Calculations on C replacing O, plus added H, near the interface of an amorphous SiO2 layer on amorphous InGaZnO4 (1.7 Å into the amorphous InGaZnO4 from interface 1) with DFT (r2SCAN) (remark: one site in one model; includes a wider rearrangement of the stack; the passivant doesn't stay bonded at the defect; not checked against measurements) yield a detachment energy of hydrogen as a free atom, with the charge state staying at +3 of 3.30 eV.

Calculations on the Si vacancy-H complex in the near-interface region of SiO2 on polar faces of 4H-SiC (0.7 Å into the 4H-SiC from interface 1, the Si face, (0001), of 4H-SiC against SiO2) with hybrid DFT (HSE06) (remark: one site in one model; not checked against measurements) yield a detachment energy of hydrogen as a free atom, with the charge state staying at -2 of 4.32 eV, a detachment energy of hydrogen as a free atom, with the charge state staying at -3 of 4.47 eV and a H binding energy Eb (free-atom reference, positive if bound, EF at the 4H-SiC CBM) of 4.47 eV.